orthorhombic Cs2PdS2 in Immm, #71, (010)-oriented surface, 18.4 Å thick film by GGA-PBEsol → EA 3.1 eV
TiAuAl in I4mm by GGA-PBEsol → V/N 16 Å³ per atom
trigonal Y3NiIn3Si2 in P31m, #157, neutral Ni on the In site (Ni_In), calculated in a cell of 27 atoms by HSE06 hybrid DFT → average DOS within approximately ±0.4 eV of the Fermi level 0.354 states/eV per atom
orthorhombic SrCaInN in Cmcm, #63, (001)-oriented surface, 7.4 Å thick film by r2SCAN+SOC (remark: doubtful: it includes the strain energy of another functional's geometry) → surface energy per unit area 0.7 J m-2
trigonal Co3Si2Ge in P-3m1, #164 by mBEEF (remark: doubtful: the cell and its end members may not have kept one structure) → enthalpy of mixing ΔH_mix from the Pm-3m end members CoSi and CoGe 27.23 meV/atom
tetragonal La4SnSe3 in I4/mmm, #139, (100)-oriented surface, 15.4 Å thick film by HSE06 hybrid DFT → calculated band gap 0.0 eV
monoclinic SbGaS2Te in Cc, #9, (010)-oriented surface, 9.3 Å thick film by HISS → calculated band gap 1.5 eV
orthorhombic Ba4Zn3Ge in Pmm2, #25 by GGA-PBEsol → average DOS within approximately ±0.4 eV of the Fermi level 0.859 states/eV per atom
cubic TiNb3CN3 in Pm-3m, #221 by SCAN+rVV10 → average DOS within approximately ±0.4 eV of the Fermi level 0.449 states/eV per atom
tetragonal In5S8 in I-4m2, #119, neutral S vacancy (V_S) (3-fold site), calculated in a cell of 26 atoms by r2SCAN meta-GGA → average DOS within approximately ±0.4 eV of the Fermi level 0.021 states/eV per atom
monoclinic Co2Ge3O8 in C2/m, #12, (100)-oriented surface, 9.5 Å thick film by r2SCAN meta-GGA (remark: doubtful: the cells may be in different spin or electronic states, so their differences needn't come from the stated change) → ionization potential 4.9 eV
trigonal La6Ag2Zn in P-3m1, #164, (11-20)-oriented surface, 10.9 Å thick film by r2SCAN+rVV10 → surface energy per unit area 0.9 J m-2
Cs4KH5 in R-3m, (11-20) surface, 4.3 Å film by N12-SX → calculated band gap 2.9 eV
orthorhombic perovskite CsPbCl3, Al atom occupying a Pb lattice site (Al_Pb), with 12.5% aluminum by GGA-PBEsol → unit cell dimension a 7.805 Å, cell length b 10.99 Å, cell parameter along the c axis 7.741 Å, mean distance between the dopant and its 6 nearest neighbours 2.449 Å, relative change in volume per atom -3.369 %
orthorhombic Hf3Co in Cmcm, #63, neutral Hf vacancy (V_Hf) (14-fold site), calculated in a cell of 24 atoms by HSE06 hybrid DFT → average DOS within approximately ±0.4 eV of the Fermi level 0.837 states/eV per atom
NbNi2 in P63/mmc, (10-10) surface, 4.1 Å film by HSE03 → calculated band gap 0.0 eV
cubic Zr2MoRh in Fm-3m, #225, neutral Mo on the Zr site (Mo_Zr), calculated in a cell of 32 atoms by r2SCAN-L (remark: doubtful) → average DOS within approximately ±0.4 eV of the Fermi level 0.723 states/eV per atom
rhombohedral SnS2 in R-3m, #166, 2D slab, layer number N = 1 by r2SCAN+rVV10 → ionization potential 7.1 eV; vs measured: SnS2 (P-3m1): ionisation energy 6.44 eV (single crystal, 300 K, slight surface contamination, possible band bending, XPS)
tetragonal VCo2Ga3 in P4/mmm, #123, neutral vanadium on the Co site, calculated in a cell of 24 atoms by GGA-PBEsol → average DOS within approximately ±0.4 eV of the Fermi level 0.724 states/eV per atom, spin polarization ratio near the Fermi energy 3.03 %, total magnetization of the cell 2.787 μB, highest spin moment of any atom 1.444 μB
monoclinic In3GaAl3N7 in Cm, #8 by r2SCAN+rVV10 → calculated width of the largest electronic gap close to EF 1.333 eV, calculated electronic gap between occupied and empty levels 1.333 eV
HfZrSe2Te2 in P-3m1 by DFT-LDA → average DOS within approximately ±0.4 eV of the Fermi level 0.239 states/eV per atom
orthorhombic CsGdMnSe3 in Cmcm, #63, neutral Se vacancy (V_Se) (next to 1 Mn), calculated in a cell of 36 atoms by r2SCAN meta-GGA (remark: not the ground state) → total magnetization of the cell 70 μB, highest spin moment of any atom 6.795 μB
rhombohedral PtTe in R-3m, #166, W atom occupying a Pt lattice site (W_Pt), 1 of 14 replaced by DFT-LDA (remark: doubtful: it includes the strain energy of another functional's geometry) → substitution energy 1.8 eV
monoclinic PtNiZn3 in C2/c, #15, (001)-oriented surface, 8.6 Å thick film by HSE12 (remark: doubtful: it includes the strain energy of another functional's geometry) → surface energy per unit area 1.3 J m-2